Simulation summary

PET-MAD-S 1.6 (machine-learned potential) predicts that Ag$_2$AlF$_6$Na in Fm$\bar{3}$m, cubic has an average volume per atom of 12.3 A^3/atom.
r2SCAN meta-GGA predicts that Ga$_2$S$_2$Te in I4$_1$md, tetragonal (uniaxially strained by +0.5% along [100]) (remark: doubtful) has an electron effective mass m* of 0.43 mₑ.
GGA-PBEsol gives ordered Cd$_{0.25}$Mg$_{0.5}$Zn$_{0.25}$S in P3m1, trigonal (remark: without LO-TO splitting) a highest optical phonon frequency at Γ of 382 cm⁻¹.
GGA-PBEsol gives B$_3$C$_2$Gd$_2$ in Cmmm, orthorhombic (uniaxially strained by -0.75% along [001]) a first-shell C bond distance (max.) of 1.534 Å and an average transverse strain of 0.177 %.